Calculated properties

We ran r2SCAN ΔSCF on r2SCAN+rVV10 geometries on a surface Ga atom (bonded to 4 O; 0.3 Å below the adsorbate-free surface's top heavy atom) beside intact adsorbed hexafluoroacetylacetone (enol) on bare β-Ga2O3 (010) surface (at a coverage of 0.73/nm²) (remark: its lab check passed, but had no case like this; the surface is metastable, as it has a lower form; its calibration, in a metal, may not carry over; at best metastable, as a reacted form is lower; a bond of the surface opens) and found that its core-level Ga 2p3/2 binding energy (from the vacuum level of the adsorbate-free surface, calibrated to one measured line) is 1123.54 eV.

We ran PBEsol ΔSCF on r2SCAN+rVV10 geometries on a surface Ga atom (bonded to 3 As, and to N of the adsorbate; 0.1 Å below the adsorbate-free surface's top heavy atom; one of 2 alike) beside the adsorbed product of the step Ti(NMe2)4 → Ti(NMe2)3* + NMe2* on bare GaAs (110) substrate (at a coverage of 0.74/nm²) (remark: its lab check passed, but had no case like this; its calibration, in a metal, may not carry over; the product may have lower forms) and found that its core-level Ga 2p3/2 binding energy (from the vacuum level of the adsorbate-free surface, calibrated to one measured line) is 1121.44 eV.

When a surface Ga atom (bonded to 5 O; 4.8 Å below the adsorbate-free surface's top heavy atom) beside the adsorbed product of the step O-H* + O-Ta(NMe2)4* → (O)2Ta(NMe2)3* + HNMe2 (earlier: Ta(NMe2)5 binds at O-H and loses NMe2 as HNMe2) on amorphous InGaZnO4 with 6.9 OH per nm² (coverage 0.86 per nm²) is calculated with PBEsol ΔSCF on r2SCAN+rVV10 geometries (remark: its lab check passed, but had no case like this; one small patch, and a learned potential made the glass; the surface is metastable, as it has a lower form; its calibration, in a metal, may not carry over; the product may have lower forms), the core-level Ga 2p3/2 binding energy (from the vacuum level of the adsorbate-free surface, calibrated to one measured line) is 1121.50 eV.

When a Ga atom (in C2H5Ga; bonded to C, and to 3 Ir of the surface) of reacted GaEt3 (split into C2H5Ga (on Ir) and 2 × C2H5 (on Ir)) on clean Ir(111) (at a coverage of 0.98/nm²) is calculated with r2SCAN ΔSCF on r2SCAN+rVV10 geometries (remark: its lab check passed, but had no case like this; its calibration, in a metal, may not carry over; other products may be lower), the core-level Ga 2p3/2 binding energy (from the Fermi level, calibrated to one measured line) is 1116.06 eV.

When a surface Ga atom (bonded to 3 N, and to O of the adsorbate; level with the adsorbate-free surface's top heavy atom) beside intact adsorbed AlMe2(OiPr) on bare GaN (10-10) substrate (at a coverage of 1.01/nm²) is calculated with HSE06 ΔSCF on r2SCAN+rVV10 geometries (remark: its lab check passed, but had no case like this; its calibration, in a metal, may not carry over; at best metastable, as a reacted form is lower), the core-level Ga 2p3/2 binding energy (from the vacuum level of the adsorbate-free surface, calibrated to one measured line) is 1121.72 eV.

We ran PBEsol ΔSCF on r2SCAN+rVV10 geometries on a surface Ga atom (bonded to 3 As, and to Cl of the adsorbate; 0.4 Å below the adsorbate-free surface's top heavy atom) beside reacted SiH2Cl2 (split into ClH2Si (on As) and Cl (on Ga)) on bare In0.5Ga0.5As (110) substrate (at a coverage of 0.69/nm²) (remark: its lab check passed, but had no case like this; the alloy is an ordered stand-in; its calibration, in a metal, may not carry over; other products may be lower) and found that its core-level Ga 2p3/2 binding energy (from the vacuum level of the adsorbate-free surface, calibrated to one measured line) is 1121.73 eV.